DFT results

Within HSE06 on r²SCAN geometries, an O atom (bonded to 2 In, 1 Ga and 1 Zn; 3.57 Å from the defect) at an O vacancy (charge +2; the missing O was bonded to 2 In and 1 Zn; nearest metals Zn at 2.0 Å, In at 2.5 Å, In at 2.6 Å, Zn at 2.8 Å and Zn at 3.0 Å) in amorphous phase of InGaZnO4 (270 K/ps quench) (remark: such values missed their lab check; a learned potential made the glass; includes a lasting rearrangement of the glass) is found to have a ¹⁷O NMR quadrupolar coupling parameter C_Q of 3.28 MHz.